Computed values

At the BLYP level, Cu2Ag2SO (space group Cmm2) shows a cell volume per atom of 20.6 Å³ per atom.
At the PET-OMat-S (machine-learned potential) level, triclinic ordered W0.5Mo0.5Al3 (space group P-1) shows a cell volume per atom of 15.1 Å³ per atom.